Simulation summary

When monoclinic gadolinium titanate (Gd₂Ti₂O₇) [C2/m] is calculated with r²SCAN, the Ti NQCC (absolute value) is 20.4 MHz and the highest ν_NQR(Ti) is 4.32 MHz.

When orthorhombic B₂BaGa₂O₇ [Cmcm] is calculated with r²SCAN, the Ga NQCC (absolute value) is 9.48 MHz, the highest ν_NQR(Ga) is 4.86 MHz, the electric field gradient (EFG) V_zz at boron nuclei is 2.50 ×10²¹ V/m², the EFG asymmetry (B) is 0.37, the B NQCC (absolute value) is 2.46 MHz and the highest ν_NQR(B) is 1.26 MHz.

We ran r²SCAN on orthorhombic Be₂H₆Mg [Ibam] and found that its Be NQCC (absolute value) is 0.285 MHz and its highest ν_NQR(Be) is 0.157 MHz.

We ran r²SCAN on hexagonal GeTiZr [P6̄2m] and found that its Ti NQCC (absolute value) is 10.7 MHz and its highest ν_NQR(Ti) is 2.16 MHz.